Task: estimate the r2SCAN result for neutral antisite Se on the In sublattice in a sheet of InSbSSe₂ (supercell size: 35 atoms) (remark: doubtful).
Answer: valence band maximum below the vacuum level 5.09 eV

Task: estimate the r2SCAN+rVV10 result for Mg₂CaAsSb(112̄0) [No. 156] (13.5 Å thick film).
Answer: valence band maximum below the vacuum level 4.55 eV

Q: What does r2SCAN give for InSiO₃(112̄0) [No. 162] (7.1 Å thick film)?
A: The valence band maximum below the vacuum level is 7.28 eV.

In the lab, GaAs (F-43m) shows an ionisation energy of 5.68 eV ((001) face, 4x6 reconstruction, work function plus Fermi level position).
Q: What does WC give for SC16 GaAs(001) (3.5 Å thick film)?
A: The valence band maximum below the vacuum level is 5.45 eV.